| Crystal | System | Theory | Remark | Result |
|---|---|---|---|---|
| Al(C2H5)3···CH3CH2OH precursor complex on the gas-phase protolysis pathway to Al(CH3CH2O)(C2H5)2 + C2H6 | in the singlet electronic state | PW6B95-D3(BJ)//ωB97X-D3(BJ) | not checked against measurements | enthalpy relative to the separated reactants at 298 K -85.4 kJ mol⁻¹ |
| H_i in a-In-Sn-Zn-O (In:Sn:Zn = 3:1:2) | structure 3, 145 atoms per cell | HISS | a learned potential made the glass; the activation energy is too high, to judge by measurements on In-Ga-Zn oxides | minimax barrier for long-range diffusion starting at the lowest-energy site, charge state +1 1.17 eV |